MgTiSiO5 (Cc) by hybrid DFT (HSE06) => calculated VBM–CBM gap 4.73 eV
SiO2 (I4/mmm) by DFT (r2SCAN) => electron band mass 0.63 m_e [experiment: SiO2 (amorphous): electron mass = 0.5 m_e (film, tunnelling effective mass, thermally grown thin oxide, Fowler-Nordheim tunnelling)]
La-Sc-Pd-Zn compound LaSc2Pd4Zn (R-3m) by DFT (r2SCAN) => volume 19.5 Å³/atom
AuSnIrSe3 (Cmcm), 193Ir Mössbauer spectrum by DFT (r2SCAN) => Ir isomer shift relative to Ir metal -0.99 mm/s
Sc-Ga compound Sc3Ga5 (Cmcm) by DFT (r2SCAN) => enthalpy of formation -0.65 eV per atom
Ba2Pt6SiB (R-3m) by DFT (r2SCAN) => modulus of elasticity in shear 20.9 GPa, Young's modulus (Y) 59.5 GPa, Poisson's ratio 0.42, theoretical density 12.9 g/cm^3, incompressibility K 118 GPa, universal elastic anisotropy (A_U) 2.3
K5OCl (C2/c) by r²SCAN+rVV10 => mean net atomic charge of K from Bader analysis 0.62 e, mean net atomic charge of O from Bader analysis -1.54 e, mean net atomic charge of Cl from Bader analysis -0.97 e
Sc6IrAl3 (P21/m) by DFT (r2SCAN) => logarithmic derivative of the magnetic moment with respect to volume 0.04, incompressibility K 82.8 GPa
Y3O3Te (R-3) by r²SCAN shifted to the HSE06 gap => refractive index for 589 nm light polarised normal to the c axis 2.81, refractive index for 589 nm light polarised parallel to the c-axis 1.94
CsTlGeI4 (I4mm) by r²SCAN+rVV10 => hole effective mass m_h* in the (001) plane 0.076 m_e
cesium cobalt selenide (CsCo2Se2) (I4/mmm) by DFT (r2SCAN) => modulus of elasticity in shear 26.5 GPa, Young's modulus (Y) 65.1 GPa, Poisson's ratio 0.23, theoretical density 5.81 g/cm^3, incompressibility K 39.2 GPa, universal elastic anisotropy (A_U) 0.10
Cu-Ag compound Cu3Ag (P4/nmm) by DFT (r2SCAN) => elastic constant C11 201 GPa, elastic constant C12 94.9 GPa, elastic constant C13 133 GPa, elastic constant C33 153 GPa, elastic constant C44 75.5 GPa, elastic constant C66 42.6 GPa